First-principles data

Li2NbF6 in P-31m / PET-OMat corrected by r²SCAN, by classical dynamics (remark: an upper limit) / log D_tr (or upper bound) for F in the ideal lattice from DFT-corrected MLIP MD at T = 800 K -8.44 cm²/s / base-10 logarithm of the partial ionic conductivity of fluorine at 800 K with no defects introduced (value or upper bound) -3.31 log₁₀ of S/cm
RbPbBiF6 in Cm, element: F, temperature: 800, vacancies: 0 / PET-MAD corrected by r²SCAN+U, by classical dynamics / log D_tr (or upper bound) for F in the ideal lattice from DFT-corrected MLIP MD at T = 800 K -4.82 cm²/s / base-10 logarithm of the partial ionic conductivity of fluorine at 800 K with no defects introduced (value or upper bound) 0.23 log₁₀ of S/cm / Arrhenius activation energy of fluorine diffusivity in the pristine bulk crystal from MD simulations using a DFT-corrected machine-learning potential 0.27 eV
Sr3TaF11 in Cmce, element: F, temperature: 800, vacancies: 0 / PET-MAD corrected by r²SCAN+rVV10, by classical dynamics / log D_tr (or upper bound) for F in the ideal lattice from DFT-corrected MLIP MD at T = 800 K -5.93 cm²/s / base-10 logarithm of the partial ionic conductivity of fluorine at 800 K with no defects introduced (value or upper bound) -1.26 log₁₀ of S/cm / Arrhenius activation energy of fluorine diffusivity in the pristine bulk crystal from MD simulations using a DFT-corrected machine-learning potential 0.31 eV